Computed values

| compound | space group | functional | mean interband ε2 from 800 to 2500 nm |
|---|---|---|---|
| Al₃Ge₂Mg₃Rh | P6̄2m | DFT (r2SCAN) | 16 |
| TiRuRhPt | Pmmm | DFT (r2SCAN) | 35 |
| Sr3Ir2Sb3 | Cmcm | r2SCAN+rVV10 | 20 |
| Cu₂MgSi₂ | I4/mmm | DFT (r2SCAN) | 17 |
| AgCa₂Rh | Fm3̄m | DFT (r2SCAN) | 53 |
| AlMn₂V₃ | P4mm | DFT (r2SCAN) | 33 |
| GaMgSn₂Sr | I4̄m2 | DFT (r2SCAN) | 20 |
| Ba₃InPt₈ | R3m | DFT (r2SCAN) | 25 |
| Ge₃Ir₂Y₃ | Cmcm | DFT (r2SCAN) | 26 |
| As₄Cu₃Sr₂ | P4̄m2 | DFT (r2SCAN) | 10 |
| Al₂GaPtSr | I4mm | DFT (r2SCAN) | 28 |
| CaIr₂ScTa | I4̄m2 | DFT (r2SCAN) | 27 |
| SrAg2BS4 | I-42m | DFT (r2SCAN) | 8.3 |
| Au₆Ba₂PdSi | R3̄m | DFT (r2SCAN) | 25 |
| BiSb₂Se₄ | Cmcm | r2SCAN+rVV10 | 28 |
| IrZn | C2/m | DFT (r2SCAN) | 29 |